crystal; case; theory; remark; smallest-magnitude principal value of the ¹⁷⁷Hf hyperfine tensor [MHz]; ¹⁷⁷Hf HFC principal value A_ii (second largest in magnitude) [MHz]; ¹⁷⁷Hf HFC principal value A_ii (greatest in magnitude) [MHz]
ferroelectric orthorhombic hafnium oxide; tantalum-for-hafnium substitution adjacent to a zirconium-for-hafnium substitution (TaHf–ZrHf), charge 0, spin 1/2, about C1 symmetry, nucleus: Hf with 7 O at 2.04 to 2.25 Å, 3.52 Å from the atom with the most spin; hybrid DFT (HSE06); "hardly checked against measurements for such a metal; the electron may be partly the host's own; the isotropic part lacks core polarization"; 9.65; 10.3; 10.8